| compound | system | method | remark | result |
|---|---|---|---|---|
| S on Si's site near the interface of pseudomorphic Si0.75Ge0.25 on Si(001) | 2.1 Å into the Si0.75Ge0.25 from interface 1, at a site bonded to 4 Si | r²SCAN | one site in one model; the same calculation in HSE06 missed its lab check | effective correlation energy U (charge +1) 0.37 eV |
| a Ga vacancy near the interface of Si3N4 on the polar faces of Al0.25Ga0.75N | 3.2 Å into the Al0.25Ga0.75N from interface 1, the metal face, (0001), of Al0.25Ga0.75N against Si3N4, at a site bonded to 4 N | HISS | one site in one model; the same calculation in HSE06 missed its lab check | effective correlation energy U (charge -1) 0.36 eV; effective correlation energy U (charge -2) 0.44 eV |
| C_Si substitutional defect near the SiO2-on-4H-SiC polar-face interfaces (model 3) | 0.8 Å into the 4H-SiC from interface 1, the Si face, (0001), of 4H-SiC against SiO2, at a site bonded to 3 C + 1 O | HISS | one site in one model; the same calculation in HSE06 missed its lab check | effective correlation energy U (charge 0) 2.55 eV; effective correlation energy U (charge -1) 0.70 eV |
| nitrogen vacancy near the interface of (1-100)-oriented GaN with Si3N4 | 2.5 Å into the amorphous Si3N4 from interface 2, at a site bonded to 3 Si | HSE | one site in one model; not converged with the cell's size; this method missed its lab check | effective correlation energy U (charge +2) -0.80 eV |
| interstitial-type H defect near the boundary of non-crystalline HfO2 on non-crystalline SiO2 | 0.8 Å into the amorphous HfO2 from interface 1, bonded to 1 O at charge +1, bonded to 2 Hf at charge -1 | TASK | one site in one model; the H stays a proton, with its electrons on the stack's own atoms; the same calculation in HSE06 missed its lab check | effective correlation energy U (charge 0) -3.40 eV |